First-principles data

1. WMo2 intermetallic in P-3m1: r²SCAN Fermi-level density of states g(E_F) in the presence of SOC 0.48 per eV per atom
2. Yb4Si2O7S3 in I41/amd: r²SCAN Fermi-level density of states g(E_F) in the presence of SOC 1.30 per eV per atom
3. ScPdSn4 intermetallic in I4/mcm: r²SCAN Fermi-level density of states g(E_F) in the presence of SOC 0.40 per eV per atom
4. VIrAl2 intermetallic in Fm-3m: r²SCAN Fermi-level density of states g(E_F) in the presence of SOC 0.39 per eV per atom, E_coh with spin-orbit coupling 5.31 eV atom⁻¹